Calculated properties

wurtzite gallium mononitride in P63mc, No. 186, N_{i}–Mn_{Ga} center, charge +1, spin 2, about Cs symmetry, nucleus: Ga with 4 N at 1.94 to 1.97 Å, 3.16 Å from the atom with the most spin, mean of 2 alike / HSE06 hybrid DFT (remark: a state with opposed spins is lower; not HSE06's ground state; the isotropic part lacks core polarization) / isotropic ⁶⁹Ga hyperfine coupling a 12.2 MHz / axial ⁶⁹Ga hyperfine coupling b (A∥ = a + 2b) 0.65 MHz
zinc-blende GaAs in F-43m, Na on Ga's site, charge -1, spin 1/2, about C3v symmetry, nucleus: Ga with 4 As at 2.44 to 2.46 Å, 2.44 Å from the atom with the most spin, mean of 3 alike / r2SCAN on HSE06 geometries (remark: the isotropic part lacks core polarization; in a test radical the isotropic part was over 25% off the all-electron value) / isotropic ⁶⁹Ga hyperfine coupling a -36.7 MHz / axial ⁶⁹Ga hyperfine coupling b (A∥ = a + 2b) -2.36 MHz
HfZrO4 in Pc, Al on Hf's site next to Ga on Hf's site, polar orthorhombic phase, Hf and Zr in alternate (001) planes, charge -1, spin 1/2, about C1 symmetry, nucleus: Ga with 4 O at 1.90 to 1.96 Å, part of the defect, 2.76 Å from the atom with the most spin / DD-PBE0 on HSE06 geometries (remark: this charge is never the stable one; the isotropic part lacks core polarization) / isotropic ⁶⁹Ga hyperfine coupling a -14.2 MHz / axial ⁶⁹Ga hyperfine coupling b (A∥ = a + 2b) 0.46 MHz
alpha-quartz silicon(IV) oxide in P3221, No. 154, Ga_{Si}–As_{Si} center, charge +1, spin 1/2, about C1 symmetry, nucleus: Ga with 4 O at 1.75 to 1.94 Å, part of the defect, 1.94 Å from the atom with the most spin / HSE06 hybrid DFT (remark: HSE06, which gave the structure, may spread the hole too far; the isotropic part lacks core polarization) / isotropic ⁶⁹Ga hyperfine coupling a -60.8 MHz / axial ⁶⁹Ga hyperfine coupling b (A∥ = a + 2b) -1.16 MHz
zinc-blende GaP in F-43m, Cr on Ga's site, charge -2, spin 5/2, about Td symmetry, nucleus: Ga with 4 P at 2.31 to 2.38 Å, 3.83 Å from the atom with the most spin, mean of 12 alike / HSE06 hybrid DFT (remark: the isotropic part lacks core polarization) / isotropic ⁶⁹Ga hyperfine coupling a 34.4 MHz / axial ⁶⁹Ga hyperfine coupling b (A∥ = a + 2b) 0.62 MHz
β-Ga2O3 in C2/m, Zr on Ga's site next to interstitial O, charge 0, spin 1/2, on the Ga site with 6 O at a mean 2.00 Å, about C1 symmetry, nucleus: Ga with 4 O at 1.83 to 1.89 Å, 2.38 Å from the atom with the most spin / r2SCAN on HSE06 geometries (remark: this charge is never the stable one; the isotropic part lacks core polarization; in a test radical the isotropic part was over 25% off the all-electron value) / isotropic ⁶⁹Ga hyperfine coupling a -40.5 MHz / axial ⁶⁹Ga hyperfine coupling b (A∥ = a + 2b) -1.08 MHz
InGaZnO4 in P2/m, Rh on Ga's site, Ga and Zn ordered in rows, charge -1, spin 1/2, about Cs symmetry, nucleus: Ga with 5 O at 1.87 to 2.15 Å, 5.51 Å from the atom with the most spin / DD-PBE0 on HSE06 geometries (remark: rough, as it's sensitive to the k-mesh; the isotropic part lacks core polarization) / isotropic ⁶⁹Ga hyperfine coupling a 5.80 MHz / axial ⁶⁹Ga hyperfine coupling b (A∥ = a + 2b) 0.46 MHz
wurtzite aluminium nitride in P63mc, No. 186, Y_{Al}–Ga_{Al} center, charge +1, spin 1/2, about C1 symmetry, nucleus: Ga with 4 N at 1.90 to 1.97 Å, part of the defect, 1.97 Å from the atom with the most spin / PBEsol on HSE06 geometries (remark: the isotropic part lacks core polarization) / isotropic ⁶⁹Ga hyperfine coupling a -55.2 MHz / axial ⁶⁹Ga hyperfine coupling b (A∥ = a + 2b) 4.10 MHz